Q: What does HSE06 give for Cr on Ga's site in zinc-blende GaSb (F-43m) (in its lowest form at each charge) (remark: not checked against measurements)?
A: The acceptor level (0/-) above Ev is 0.19 eV, the dε(0/-1)/dP, referenced to the VBM is 8 meV/GPa and the linear pressure coefficient of E_CBM − ε(0/-1) is 145 meV/GPa.

Q: What does PBEsol give for Ru substituting for Si at the coincidence interface of C54 TiSi2(001) with Ti-terminated TiN(111) (one solute atom per 1.38 nm², matched at 7:19 surface cells, rotated by 4.2°, TiN strained by -3.1% and -3.6%, with a the shortest axis and c the longest) (remark: the same calculation in r2SCAN missed its lab check; an idealized interface, with no sites tried inside the TiN; may depend strongly on the coverage; the host has moments that may be an artifact; the interface was relaxed in a higher electronic state; the conductor would break within itself first)?
A: The Rice-Wang change in work of separation per solute atom, solute on the TiSi2 fracture surface (negative if embrittling) is -0.04 eV.

Task: estimate the LAK on r²SCAN geometries result for the 3C polytype of SiC (F-43m) with selenium substituting for 3.12% of the silicon at a dopant density of 1.5×10²¹ cm⁻³ (periodic array of neutral dopants, at the undoped r2SCAN lattice, site symmetry -43m, no spin-orbit coupling) (remark: not checked against measurements; another form is close in energy, and other methods may prefer it; the Fermi level is uncertain).
Answer: electron Fermi energy referenced to the conduction band edge 0.811 eV

Task: estimate the r²SCAN+rVV10 result for cluster of 4 Nb atoms on Ti(0001) (lowest form found, unreacted with the surface) (remark: this method missed its lab check; the slab's magnetism may be an artefact).
Answer: energy per atom to break the cluster up completely into isolated adatoms on the surface 0.69 eV, detachment energy of one atom to an isolated adatom 1.01 eV, formation energy per atom with respect to bulk metal 0.88 eV, per-atom atomization energy of the supported cluster, to free atoms and the bare surface 5.88 eV and splitting energy into 2-atom + 2-atom adsorbed clusters 1.38 eV

Task: estimate the HISS result for Si on C's site near the interface of nitrided SiO2 on the polar faces of 4H-SiC (3.8 Å into the 4H-SiC from interface 1, the Si face, (0001), of 4H-SiC against nitrided SiO2, at a site bonded to 4 Si) (remark: one site in one model; one charge is only metastable; the same calculation in HSE06 missed its lab check).
Answer: Et − Ev (+2/+1), 4H-SiC -0.26 eV

Task: estimate the LAK on r²SCAN geometries result for a Zn atom (bonded to 4 O; 2.53 Å from the defect) at interstitial H (charge +1; as a hydroxyl; nearest metals Zn at 2.2 Å, Zn at 2.5 Å, Ga at 2.7 Å, Zn at 2.7 Å and Ga at 2.8 Å) in amorphous ternary oxide containing gallium and zinc in a mole ratio of 1 to 1 (remark: such values missed their lab check; a learned potential made the glass; includes a lasting rearrangement of the glass).
Answer: ⁶⁷Zn C_Q 24.2 MHz

Q: What does r²SCAN molecular dynamics give for one impact of a neutral 50 eV Ar atom on bare W(110) (incident at 75° from the normal, on a line that passes 1.79 Å from W at the top and 1.24 Å from W at the top, slab at 0 K, at the moment of the greatest force on the projectile) (remark: one trajectory, not a mean)?
A: The instantaneous force on the projectile is 11.2 eV/Å, the distance r from the incident particle to the nearest W atom is 2.04 angstrom, the projectile depth d below the host's uppermost atom (d < 0 above it) is -1.96 angstrom and the projectile's kinetic energy is 46.72 eV.

Task: estimate the PBEsol ΔSCF on r²SCAN+rVV10 geometries result for an O atom (in ClMoO2; bonded to Mo, and to Zr of the surface; O-Mo 1.78 Å, O-surface Zr 2.14 Å) of reacted MoO2Cl2 (split into ClMoO2 (on O and Zr) and Cl (on Zr)) on clean monoclinic ZrO2(001) surface (coverage 0.93 per nm²) (remark: its lab check passed, but had no case like this; the surface is metastable, as it has a lower form; other products may be lower).
Answer: O 1s BE (vs. E_vac of the adsorbate-free surface, one-point calibration to experiment) 536.80 eV and oxygen 1s core-electron binding energy shift (ΔCEBE) from the same level in the substrate 0.98 eV

Task: estimate the r²SCAN+rVV10 result for the band of the bend of OH bonded to Si (mixed with the Si-O stretch of OH bonded to Si; motion of the slab's own bonds; the lower in wavenumber of 2 such; one mode per cell) at the reacting site before the step Zn-O-H* + Hf(NMe2)4 → Zn-O-Hf(NMe2)3* + HNMe2 (earlier: ZnMe2 binds at O-H and loses Me as CH4, then H2O replaces the grafted group's Me with OH, releasing CH4) on α-cristobalite SiO2(101) with a single-silanol density of 4.9 nm⁻² (1.6 nm² cell) (remark: not checked against measurements).
Answer: IIR per cell (E ⊥ surface) 10 km/mol

Task: estimate the HSE06 on r²SCAN geometries result for substitutionally Hf-doped Zn2SnO4 (P4122) (6.25% of Zn sites, 1.5×10²¹ cm⁻³) (periodic array of neutral dopants, site beside 6 O, at the undoped r2SCAN lattice, site symmetry 2, no spin-orbit coupling) (remark: not checked against measurements; another form is close in energy, and other methods may prefer it).
Answer: free-electron density normalized to the dopant density (n/N_dop) 2

Q: What does PBEsol (partly with r²SCAN force constants) + T-matrix and Boltzmann transport give for a Ni interstitial (Ni_i) in wurtzite zinc oxide (charge +2, 2 unpaired electrons, no free-carrier scattering, 1e20 defects/cm³, averaged over directions) (remark: the same calculation in r2SCAN missed its lab check on dopants that give free carriers; the defect's scattering is probably a little low; leaves out scattering by the defect's spin or reorientation)?
A: The κL (300 K, boundary MFP 20 nm) is 7.63 W m-1 K-1, the κL (300 K, boundary MFP 100 nm) is 12.8 W m-1 K-1 and the κL (300 K, boundary MFP 1000 nm) is 20.2 W m-1 K-1.

Q: What does HSE06 give for the Ca-W pair (Ca_Hf–W_Hf) in monoclinic hafnium oxide (charge -2, spin 1, about C1 symmetry, nucleus: Hf with 7 O at 1.97 to 2.30 Å, 3.39 Å from the atom with the most spin)?
A: The atomic spin population (Voronoi partitioning) is 0.015 electrons and the integrated d spin density inside the atomic PAW sphere is 0.014 electrons.

Task: estimate the r²SCAN+rVV10 result for clean adatom/rest-atom reconstructed Si(111)-(2×2) after uptake of 2.0 HBr/nm² (1.53 nm² cell) (remark: a rebuilt layer, which a real surface needn't reach; this method missed its lab check on level shifts).
Answer: modification-induced vacuum level shift, measured against the potential deep inside the slab 0.21 eV

Q: What does HSE06-D3(BJ)//r²SCAN+rVV10 give for the reaction PH3(g) → PH2* + H* (dissociative adsorption; PH2 goes to the Ga atom and H to the As atom) at two bonded surface atoms (bare Ga and bare As) on bare GaAs (110) slab subjected to +3.0% in-plane strain (1.44 nm² cell) (remark: r2SCAN+rVV10 missed its lab check on barriers)?
A: The activation energy with respect to the adsorbed reactant is 1.34 eV, the TS energy vs. separated reactants is 0.38 eV and the reverse activation energy is 1.16 eV.

Task: estimate the r²SCAN result for a Bi dopant on a Si site (Bi_Si) in CoSi2 (cobalt disilicide) (Fm-3m).
Answer: partial charge on bismuth from Bader analysis 0.28 e, atomic magnetic moment of bismuth 0 μB, relaxation volume 14.5 Å^3, closest Bi-Co contact 2.45 angstrom and closest Bi-Si contact 2.79 angstrom

Task: estimate the r²SCAN+rVV10 result for a C atom (in C5H12AlO; bonded to 3 H and C, and to Ta of the surface) of reacted AlMe2(OiPr) (split into C5H12AlO (on Ta) and H (on Ta)) on pristine Ta(110) (coverage 0.81 per nm²) (remark: other products may be lower).
Answer: distance from C to its nearest bonded H neighbour 1.09 angstrom, longest C-H bond distance 1.11 angstrom, length of the C–C bond 1.50 angstrom, C–Ta bond length to the surface 2.76 angstrom and height along the surface normal, measured from the adsorbate-free slab's topmost heavy atom 2.8 angstrom

Task: estimate the r²SCAN on r²SCAN+rVV10 geometries result for the reaction Si-C + HCl → Si-Cl + H-C of one molecule with one Si-C bond in non-crystalline SiOCN with 11 atom % H (represented by Si40O40N18C10H14) (at one 1.98 Å bond picked for a low transition state, with the attacked Si bonded to 3 O and 1 C, and the leaving C to 2 H and 2 Si at angles of 101°, 102° and 140° to the bond) (remark: barely checked against measurements; the glass is a bond-switching model; probably about 0.2 eV too low, to judge by coupled cluster on molecules; includes a lasting rearrangement of the glass; a higher saddle may lie on the way).
Answer: TS energy (relative to the isolated molecule and bare glass) 0.98 eV

Q: What does HSE06 on r²SCAN geometries give for an O atom (bonded to 4 Zn; 3.45 Å from the defect) at an O vacancy (charge +2; the missing O was bonded to 1 In and 3 Zn; nearest metals Zn at 2.1 Å, Zn at 2.1 Å, In at 2.5 Å, Zn at 2.8 Å and In at 3.3 Å) in amorphous ternary oxide containing indium and zinc in a mole ratio of 1 to 3 (remark: such values missed their lab check; a learned potential made the glass)?
A: The electric quadrupole coupling constant C_Q of the O-17 nucleus is -1.85 MHz.

Task: estimate the ωB97X-D3(BJ) result for the product complex of the gas-phase protolysis MoH(O)2I + H2 → MoH2(O)2 + HI (singlet).
Answer: molybdenum–iodine distance for the bond that the reaction cleaves 2.81 angstrom, Mo–I Mayer BO (bond cleaved in the reaction) 0.59, H···H separation for the bond broken by the reaction 3.99 angstrom, Mayer bond index of the scissile H–H bond 0.00, separation of the molybdenum and hydrogen atoms between which the reaction forms a bond 1.72 angstrom and Mayer bond order of the Mo–H bond formed in the reaction 0.87

Task: estimate the ωB97X-D3(BJ) result for gas-phase ligand exchange between HfI4 and Ga(CH3)3 to form Hf(CH3)I3 and Ga(CH3)2I.
Answer: S(products) − S(reactants) at 298 K and 1 bar 25.6 J/(mol K) and change in zero-point energy on reaction -1.3 kJ mol⁻¹

Task: estimate the r²SCAN result for the V_N–O complex in TiTaN2 (I4_1/amd) (O next to 3 Ta and 3 Ti and 2 N) (remark: the real crystal is probably full of vacancies, unlike this ideal one; rough, from a coarse k-mesh).
Answer: relaxation volume 1.8 Å^3

Q: What does HSE06 ΔSCF give for an O atom (bonded to 1 Zn at 1.93 Å and 2 Hf at 2.00 to 2.16 Å; 3.5 Å from the defect's centre; 1.2 Å into the amorphous HfO2 from the interface) at an O vacancy (charge +2; 2.0 Å into the amorphous InGaZn4O7 from the interface) in a stack of bilayer of a-HfO2 on top of a-InGaZn4O7 (remark: atoms' shifts narrowly missed their lab check; one small model of the interface; includes a wider rearrangement of the stack; atoms move off their sites)?
A: The O 1s core-level shift with respect to the mean binding energy in the interior of a-HfO2 without the defect is 0.50 eV.

Task: estimate the TASK result for an In vacancy near the interface of Al2O3 on In-terminated InP(001) (0.2 Å into the InP from interface 1, the upper cation-terminated (001) face of InP against Al2O3, at a site bonded to 3 O + 2 P) (remark: one site in one model; a metastable level in HSE06; the defect moves or rebonds away from this site; includes a wider rearrangement of the stack; the same calculation in HSE06 missed its lab check).
Answer: thermodynamic charge transition level ε(+3/+2) referenced to the InP valence band maximum 1.47 eV

Task: estimate the RPBE//r²SCAN+rVV10 result for the reaction Al* + 3 F* + HCl(g) → Al vacancy + AlF2Cl(g) + HF(g) at a top Al atom (originally bonded to 6 F) on α-AlF3(01-12), six-coordinated site (1.92 nm² cell) (remark: r2SCAN+rVV10 missed its lab check on which materials etch).
Answer: ΔE_overall per atom removed 3.51 eV

Task: estimate the detailed balance with unit sticking on r²SCAN+rVV10//rev-vdW-DF2 result for Cu(P(CH3)3)Cp adsorbed on Al/Cu-terminated θ-CuAl2(101) (remark: the same calculation in rev-vdW-DF2 missed its lab check on binding energies; a bond is so stretched that an adsorbate may be little more than its pieces; some starts fell apart, so it may be short-lived).
Answer: log10 k_des (s⁻¹) at 200 °C -2.0, log10 k_des (s⁻¹) at 300 °C 1.4 and log10 k_des (s⁻¹) at 400 °C 3.8

Q: What does HSE06 give for vacant O site near the junction of HfSiO4 with the (001) surface of Si (2.7 Å into the amorphous HfSiO4 from interface 1, the upper (001) face of Si against HfSiO4, total charge 0, reaction: the O vacancy + H2 → 2 H on its cations) (remark: one path at one site in one model; an end point may not be fully relaxed; more than one step, with one saddle converged; the path dips below its end; the end differs between HSE06 and r2SCAN; not checked against measurements)?
A: The reverse activation energy is 1.46 eV.

Task: estimate the r²SCAN result for vacancy-mediated migration of Cd in Ti2AlC (P6_3/mmc) (on Al's site, paired with a vacancy of Al).
Answer: Bader charge of Cd in the lowest-energy configuration -1.12 e, magnetic moment of Cd in the lowest-energy state 0 μB, relaxation volume Ω_rel of the lowest-energy state 4.2 Å^3, d_min(Cd-Ti) in the lowest-energy configuration 2.89 angstrom and d_min(Cd-Al) in the lowest-energy configuration 3.09 angstrom

Task: estimate the PBEsol result for polar orthorhombic Hf0.5Zr0.5O2 (space group Pca2_1) with 6.25% of the cations replaced by Sr and 12.5% by Ta (stress-free, one quasi-random Hf13Zr13Ta4Sr2O64 cell, uniform polarization reversal with oxygen crossing the cation planes, through Pbcm) (remark: the same calculation in r2SCAN+rVV10 missed its lab check; real films switch at far lower fields).
Answer: intrinsic coercive field from the maximum slope of the switching path, forward 14.6 MV/cm and intrinsic coercive field from the maximum slope of the switching path, backward 16.7 MV/cm

Q: What does r²SCAN with semicore states give for a Zn atom (bonded to 4 O at 1.95 to 2.11 Å) in amorphous indium gallium zinc oxide with an atomic ratio of In:Ga:Zn = 1:2:1 (defect-free, quenched sample 6) (remark: such values missed their lab check; a learned potential made the glass)?
A: The ⁶⁷Zn C_Q is 26.7 MHz.

Q: What does r²SCAN give for Re migration by the interstitial mechanism in HfB2 (P6/mmm) (remark: not checked against measurements; may not be converged with the cell's size)?
A: The solution energy at the highest saddle point, relative to bulk Re is 15.01 eV.

Q: What does HSE06 give for a Mo dopant on an Al site (Mo_Al) in alpha-alumina (charge 0, spin 3/2, about C3 symmetry, nucleus: Al with 6 O at 1.82 to 1.99 Å, 3.27 Å from the atom with the most spin, mean of 3 alike) (remark: the isotropic part lacks core polarization)?
A: The aluminum-27 A-tensor principal value closest to zero is 4.50 MHz, the aluminum-27 A-tensor principal value ranked second by magnitude is 4.71 MHz and the largest-magnitude principal value of the ²⁷Al hyperfine tensor is 6.62 MHz.

Q: What does r²SCAN on HSE06 geometries give for Ge on Al's site next to Ge on Al's site in wurtzite AlN (P63mc) (charge +1, spin 1/2, about Cs symmetry, nucleus: Ge with 4 N at 1.94 to 2.20 Å, part of the defect and with the most spin) (remark: this charge is never the stable one; the isotropic part lacks core polarization)?
A: The isotropic ⁷³Ge hyperfine constant is -764 MHz and the anisotropic ⁷³Ge hyperfine coupling constant b (A∥ = a + 2b) is -6.51 MHz.